At the ωB97M-V/C-PCM//B3LYP-D4 level, the aqueous cleavage of the Si-O bond of Si(OSiH3)(CH3)2-OSiH3 (a cluster model of a low-k organosilicate) by F⁻ with NH4⁺ (3 further explicit waters, etchant at 1 mol/L, its parts already together, associative path) (remark: this method missed its lab check) shows a Gibbs energy of the reactant complex relative to the separated reactants (25 °C) of 41.6 kJ/mol, a Gibbs energy of the first transition state relative to the separated reactants (Si-F forms, 25 °C) of 66.1 kJ/mol, a Gibbs energy of the intermediate relative to the separated reactants (adduct, 25 °C) of 62.5 kJ/mol, a Gibbs energy of the second transition state relative to the separated reactants (Si-O breaks, 25 °C) of 79.3 kJ/mol and a Gibbs energy of the product complex relative to the separated reactants (25 °C) of 58.8 kJ/mol.
According to PBEsol ΔSCF on r²SCAN+rVV10 geometries, a surface O atom (bonded to H and Ta, and to Hf of the adsorbate; donating an H bond to O; 1.1 Å below the adsorbate-free surface's top heavy atom) beside the adsorbed product of the step O-Hf(NEtMe)3* + H2O → O-Hf(NEtMe)2(OH)* + HNEtMe (earlier: Hf(NEtMe)4 binds at O-H and loses NEtMe as HNEtMe) on amorphous Ta2O5 with 4.7 OH groups/nm² (surface coverage 0.79 nm⁻²) (remark: its lab check passed, but had no case like this; one small patch, and a learned potential made the glass; the surface is metastable, as it has a lower form; the product may have lower forms) has a core-level O 1s binding energy (from the vacuum level of the adsorbate-free surface, calibrated to one measured line) of 536.34 eV and a core-level O 1s binding-energy shift (relative to the substrate's own line) of 1.00 eV.
According to r²SCAN+rVV10, an adsorbed Ag monomer on W(110) stretched biaxially by 1.5% has a distance to the nearest W atom (at its lowest site) of 2.72 Å, a height above the clean surface's outermost atom (at its lowest site) of 2.15 Å, a Bader charge (at its lowest site) of -0.21 e and a magnitude of its Hirshfeld spin moment (at its lowest site) of 0.00 μB.
According to TASK on r²SCAN geometries, cerium-doped P6₃mc ZnO with 2.08% substitution on the zinc sublattice (8.8×10²⁰ dopant atoms/cm³) (supercell with periodic neutral dopants, lattice constants from r2SCAN for the undoped host, m site, no spin-orbit) (remark: not checked against measurements; another form is close in energy, and other methods may prefer it; the relaxation didn't fully converge) has a share of the conduction band edge on Ce of 1.2 % and a spin splitting of the conduction band edge (minority minus majority) of 0.017 eV.